First-principles data

CsMn(NO2)3 [R3, rhombohedral] was studied in r2SCAN+U, where its in-plane (ab) electron effective mass equals 15 m_0 and its effective electron mass in the c direction equals 16 m_0.
Cs2MgBe2Se4 [C2/m] was studied in r2SCAN+rVV10, where its me* along b equals 0.46 m_0, its effective mass of electrons at an angle of 2° to the normal of the (100) plane equals 0.81 m_0 and its effective mass mn* for electrons 2° away from the c axis equals 1.4 m_0.
Tb3YS6 [R-3, rhombohedral] was studied in r2SCAN+rVV10, where its in-plane (ab) electron effective mass equals 2.5 m_0 and its effective electron mass in the c direction equals 0.92 m_0.
Within DFT (r2SCAN), Y3Ga5ZrO14 [P321] is found to have an in-plane (ab) electron effective mass of 0.50 m_0 and an effective electron mass in the c direction of 0.35 m_0.
CaLaGa3O7 [P21, monoclinic] was studied in DFT (r2SCAN), where its effective mass of electrons at an angle of 15° to the normal of the (100) plane equals 0.43 m_0 and its me* perpendicular to that axis equals 0.42 m_0.
alpha-Ag3VO4 was studied in DFT (r2SCAN), where its electron effective mass at 26° from the normal to the ab plane equals 0.95 m_0, its electron effective mass along a direction 26° from [100] equals 1.9 m_0 and its me* along b equals 3.8 m_0.
Within r2SCAN+rVV10, TcIBr3 [Cc, monoclinic] is found to have an effective electron mass in the c direction of 4.7 m_0, a me* along b of 4.9 m_0 and an electron effective mass perpendicular to the bc plane of 11 m_0.
Within r2SCAN+rVV10, C10H10MnN8O6 [P-1, triclinic] is found to have an electron effective mass along a direction 11° from [100] of 1.3 m_0, an effective electron mass at 6° to the [1−1−1] direction of 2.7 m_0 and an effective electron mass at 10° to the [1−11] direction of 7.3 m_0.
Within r2SCAN+U+rVV10, KBa2MnCl8 [P-1, triclinic] is found to have an effective electron mass at 18° to the [1−1−1] direction of 14 m_0, an effective electron mass at 10° to the [11−1] direction of 20 m_0 and an effective electron mass at 13° to the [101] direction of 34 m_0.
Ba3Lu2UO9 [P-3m1, trigonal] was studied in DFT (r2SCAN), where its effective electron mass in the c direction equals 33 m_0.
Ba2NpCl8 [C2/m, monoclinic] was studied in r2SCAN+rVV10, where its effective electron mass in the c direction equals 9.9 m_0 and its me* along b equals 11 m_0.
Within r2SCAN+rVV10, K3AgMgCl6 [R-3m] is found to have an in-plane (ab) electron effective mass of 0.49 m_0 and an effective electron mass in the c direction of 0.43 m_0.